{"formula": "Ir₁ on 3% biaxially strained (tensile) monolayer WSe2", "xc": "transition-state theory on rev-vdW-DF2 with r2SCAN+rVV10's prefactor", "remark": "the same calculation in r2SCAN+rVV10 missed its lab check on barriers", "k_hop per path along the easiest direction (T = 25 °C) [s⁻¹]": 2.1e-09, "k_hop per path along the easiest direction (T = 100 °C) [s⁻¹]": 5e-05, "k_hop per path along the easiest direction (T = 250 °C) [s⁻¹]": 5.0, "k_hop per path along the easiest direction (T = 400 °C) [s⁻¹]": 2900}
{"formula": "single Al adatom on 1L-WS2", "xc": "transition-state theory on PBEsol with r2SCAN+rVV10's prefactor", "remark": "the same calculation in r2SCAN+rVV10 missed its lab check on barriers", "k_hop per path along the easiest direction (T = 25 °C) [s⁻¹]": 9.5e+08, "k_hop per path along the easiest direction (T = 100 °C) [s⁻¹]": 5e+09, "k_hop per path along the easiest direction (T = 250 °C) [s⁻¹]": 3.3e+10, "k_hop per path along the easiest direction (T = 400 °C) [s⁻¹]": 9.3e+10}
{"formula": "Ti monomer on bare TiN(100)", "xc": "transition-state theory on rev-vdW-DF2 with r2SCAN+rVV10's prefactor", "remark": "the same calculation in r2SCAN+rVV10 missed its lab check on barriers; the program warned about an electronic state; functionals disagree on its spin", "k_hop per path along the easiest direction (T = 25 °C) [s⁻¹]": 1.7e+08, "k_hop per path along the easiest direction (T = 100 °C) [s⁻¹]": 1.1e+09, "k_hop per path along the easiest direction (T = 250 °C) [s⁻¹]": 9.8e+09, "k_hop per path along the easiest direction (T = 400 °C) [s⁻¹]": 3.2e+10}
{"formula": "a single H adatom on Ti(0001)", "xc": "transition-state theory on RPBE with PBEsol's prefactor", "remark": "the same calculation in r2SCAN+rVV10 missed its lab check on barriers", "k_hop per path along the easiest direction (T = 25 °C) [s⁻¹]": 1.7e+09, "k_hop per path along the easiest direction (T = 100 °C) [s⁻¹]": 1.1e+10, "k_hop per path along the easiest direction (T = 250 °C) [s⁻¹]": 9.3e+10}
{"formula": "a single Ti adatom on bare WC(0001), ending in W", "xc": "transition-state theory on RPBE with r2SCAN+rVV10's prefactor", "remark": "the same calculation in r2SCAN+rVV10 missed its lab check on barriers; only a scale, as the barrier is under 3 kT", "k_hop per path along the easiest direction (T = 250 °C) [s⁻¹]": 1.2e+11, "k_hop per path along the easiest direction (T = 400 °C) [s⁻¹]": 2.3e+11}
{"formula": "isolated Co adatom on Mo(110) with 25% Ru in the top layer", "xc": "transition-state theory on PBEsol with r2SCAN+rVV10's prefactor", "remark": "not checked against measurements; functionals disagree on its spin; the added element's arrangement is assumed", "k_hop per path along the easiest direction (T = 25 °C) [s⁻¹]": 200, "k_hop per path along the easiest direction (T = 100 °C) [s⁻¹]": 22000, "k_hop per path along the easiest direction (T = 250 °C) [s⁻¹]": 5e+06, "k_hop per path along the easiest direction (T = 400 °C) [s⁻¹]": 1e+08}
{"formula": "single Mn adatom on 1.5% biaxially tensile-strained Cu(100)", "xc": "transition-state theory on PBEsol with r2SCAN+rVV10's prefactor", "remark": "not checked against measurements", "k_hop per path along the easiest direction (T = 25 °C) [s⁻¹]": 2800, "k_hop per path along the easiest direction (T = 100 °C) [s⁻¹]": 190000, "k_hop per path along the easiest direction (T = 250 °C) [s⁻¹]": 2.2e+07, "k_hop per path along the easiest direction (T = 400 °C) [s⁻¹]": 3.2e+08}
{"formula": "isolated Zr adatom on Pd(100)", "xc": "transition-state theory on PBEsol", "remark": "the same calculation in r2SCAN+rVV10 missed its lab check on barriers", "k_hop per path along the easiest direction (T = 25 °C) [s⁻¹]": 1.3e-09, "k_hop per path along the easiest direction (T = 100 °C) [s⁻¹]": 2.6e-05, "k_hop per path along the easiest direction (T = 250 °C) [s⁻¹]": 2.0, "k_hop per path along the easiest direction (T = 400 °C) [s⁻¹]": 1000}
{"formula": "isolated Hf adatom on a 1T-HfS2 monolayer", "xc": "transition-state theory on PBEsol with r2SCAN+rVV10's prefactor", "remark": "the same calculation in r2SCAN+rVV10 missed its lab check on barriers", "k_hop per path along the easiest direction (T = 25 °C) [s⁻¹]": 0.0037, "k_hop per path along the easiest direction (T = 100 °C) [s⁻¹]": 3.8, "k_hop per path along the easiest direction (T = 250 °C) [s⁻¹]": 10000, "k_hop per path along the easiest direction (T = 400 °C) [s⁻¹]": 840000}
{"formula": "single Al adatom on 3% biaxially tensile-strained Rh(111)", "xc": "transition-state theory on r2SCAN+rVV10 with PBEsol's prefactor", "remark": "not checked against measurements; the slab's magnetism may be an artefact", "k_hop per path along the easiest direction (T = 25 °C) [s⁻¹]": 2.6e+08, "k_hop per path along the easiest direction (T = 100 °C) [s⁻¹]": 1.9e+09, "k_hop per path along the easiest direction (T = 250 °C) [s⁻¹]": 1.7e+10, "k_hop per path along the easiest direction (T = 400 °C) [s⁻¹]": 6e+10}
{"formula": "a single Ir adatom on Ni(111) under 1.5% of biaxial tension", "xc": "transition-state theory on RPBE", "remark": "not checked against measurements; only a scale, as the barrier is under 3 kT", "k_hop per path along the easiest direction (T = 25 °C) [s⁻¹]": 1.1e+11, "k_hop per path along the easiest direction (T = 100 °C) [s⁻¹]": 2e+11, "k_hop per path along the easiest direction (T = 250 °C) [s⁻¹]": 3.8e+11, "k_hop per path along the easiest direction (T = 400 °C) [s⁻¹]": 5.5e+11}
{"formula": "isolated Na adatom on W(100)", "xc": "transition-state theory on PBEsol with r2SCAN+rVV10's prefactor", "remark": "the same calculation in r2SCAN+rVV10 missed its lab check on barriers; only a scale, as the barrier is under 3 kT", "k_hop per path along the easiest direction (T = 400 °C) [s⁻¹]": 1.6e+11}
{"formula": "isolated Bi adatom on Pt(111)", "xc": "transition-state theory on PBEsol with r2SCAN+rVV10's prefactor", "remark": "the same calculation in r2SCAN+rVV10 missed its lab check on barriers", "k_hop per path along the easiest direction (T = 25 °C) [s⁻¹]": 3.8e+08, "k_hop per path along the easiest direction (T = 100 °C) [s⁻¹]": 2.1e+09, "k_hop per path along the easiest direction (T = 250 °C) [s⁻¹]": 1.4e+10, "k_hop per path along the easiest direction (T = 400 °C) [s⁻¹]": 4.1e+10}
{"formula": "single Al adatom on 3% biaxially tensile-strained Ir(111)", "xc": "transition-state theory on r2SCAN+rVV10", "remark": "not checked against measurements; the program warned about an electronic state", "k_hop per path along the easiest direction (T = 25 °C) [s⁻¹]": 4e+06, "k_hop per path along the easiest direction (T = 100 °C) [s⁻¹]": 6.7e+07, "k_hop per path along the easiest direction (T = 250 °C) [s⁻¹]": 1.7e+09, "k_hop per path along the easiest direction (T = 400 °C) [s⁻¹]": 1e+10}
{"formula": "isolated Pd adatom on Au(111)", "xc": "transition-state theory on PBEsol with r2SCAN+rVV10's prefactor", "remark": "the same calculation in r2SCAN+rVV10 missed its lab check on barriers; only a scale, as the barrier is under 3 kT", "k_hop per path along the easiest direction (T = 400 °C) [s⁻¹]": 2.2e+11}
{"formula": "individual titanium atom adsorbed on the (111) surface of aluminum under an equibiaxial compressive strain of 1.5%", "xc": "transition-state theory on r2SCAN+rVV10", "remark": "not checked against measurements; only a scale, as the barrier is under 3 kT", "k_hop per path along the easiest direction (T = 250 °C) [s⁻¹]": 1.4e+11, "k_hop per path along the easiest direction (T = 400 °C) [s⁻¹]": 2.7e+11}
{"formula": "one Na adatom on unpassivated Si(100) with buckled Si–Si dimers in a p(2×2) arrangement", "xc": "transition-state theory on r2SCAN+rVV10", "remark": "this method missed its lab check on barriers; probably depends on the cell's size; the prefactor is assumed, and may be tenfold off", "k_hop per path along the easiest direction (T = 25 °C) [s⁻¹]": 4.2e+09, "k_hop per path along the easiest direction (T = 100 °C) [s⁻¹]": 1.3e+10, "k_hop per path along the easiest direction (T = 250 °C) [s⁻¹]": 4.8e+10}
{"formula": "isolated Pt adatom on Zr(0001)", "xc": "transition-state theory on r2SCAN+rVV10 with PBEsol's prefactor", "remark": "this method missed its lab check on barriers; the slab's magnetism may be an artefact", "k_hop per path along the easiest direction (T = 25 °C) [s⁻¹]": 4.4e+06, "k_hop per path along the easiest direction (T = 100 °C) [s⁻¹]": 6.3e+07, "k_hop per path along the easiest direction (T = 250 °C) [s⁻¹]": 1.3e+09, "k_hop per path along the easiest direction (T = 400 °C) [s⁻¹]": 7e+09}
{"formula": "single Ga adatom on 1L-MoS2", "xc": "transition-state theory on HSE06//r2SCAN+rVV10 with r2SCAN+rVV10's prefactor", "remark": "the same calculation in r2SCAN+rVV10 missed its lab check on barriers", "k_hop per path along the easiest direction (T = 25 °C) [s⁻¹]": 6.3e+08, "k_hop per path along the easiest direction (T = 100 °C) [s⁻¹]": 3.9e+09, "k_hop per path along the easiest direction (T = 250 °C) [s⁻¹]": 3.1e+10, "k_hop per path along the easiest direction (T = 400 °C) [s⁻¹]": 1e+11}
{"formula": "isolated W adatom on Os(0001)", "xc": "transition-state theory on r2SCAN+rVV10", "remark": "this method missed its lab check on barriers", "k_hop per path along the easiest direction (T = 25 °C) [s⁻¹]": 2.9, "k_hop per path along the easiest direction (T = 100 °C) [s⁻¹]": 730, "k_hop per path along the easiest direction (T = 250 °C) [s⁻¹]": 400000, "k_hop per path along the easiest direction (T = 400 °C) [s⁻¹]": 1.3e+07}
{"formula": "one Mg adatom on the H-saturated 4H-SiC(0001) surface, a single H on each topmost Si atom", "xc": "transition-state theory on HSE06//r2SCAN+rVV10", "remark": "the same calculation in r2SCAN+rVV10 missed its lab check on barriers; a barrier under about 0.01 eV isn't resolved; the prefactor is assumed, and may be tenfold off; only a scale, as the barrier is under 3 kT", "k_hop per path along the easiest direction (T = 25 °C) [s⁻¹]": 5.3e+12, "k_hop per path along the easiest direction (T = 100 °C) [s⁻¹]": 6.9e+12, "k_hop per path along the easiest direction (T = 250 °C) [s⁻¹]": 1e+13, "k_hop per path along the easiest direction (T = 400 °C) [s⁻¹]": 1.3e+13}
{"formula": "isolated Cu adatom on Ru(0001) with 25% Au in the top layer", "xc": "transition-state theory on RPBE with r2SCAN+rVV10's prefactor", "remark": "not checked against measurements; the added element's arrangement is assumed", "k_hop per path along the easiest direction (T = 25 °C) [s⁻¹]": 3.6e+06, "k_hop per path along the easiest direction (T = 100 °C) [s⁻¹]": 5.1e+07, "k_hop per path along the easiest direction (T = 250 °C) [s⁻¹]": 1e+09, "k_hop per path along the easiest direction (T = 400 °C) [s⁻¹]": 5.4e+09}
{"formula": "a single Ta adatom on bare TiC(100)", "xc": "transition-state theory on r2SCAN+rVV10", "remark": "this method missed its lab check on barriers", "k_hop per path along the easiest direction (T = 25 °C) [s⁻¹]": 1.8e-05, "k_hop per path along the easiest direction (T = 100 °C) [s⁻¹]": 0.064, "k_hop per path along the easiest direction (T = 250 °C) [s⁻¹]": 700, "k_hop per path along the easiest direction (T = 400 °C) [s⁻¹]": 120000}
{"formula": "Ag_1 on bare monoclinic HfO2(-111)", "xc": "transition-state theory on HSE06//r2SCAN+rVV10 with r2SCAN+rVV10's prefactor", "remark": "the same calculation in r2SCAN+rVV10 missed its lab check on barriers", "k_hop per path along the easiest direction (T = 25 °C) [s⁻¹]": 2.2e+09, "k_hop per path along the easiest direction (T = 100 °C) [s⁻¹]": 9e+09, "k_hop per path along the easiest direction (T = 250 °C) [s⁻¹]": 4.4e+10, "k_hop per path along the easiest direction (T = 400 °C) [s⁻¹]": 1.1e+11}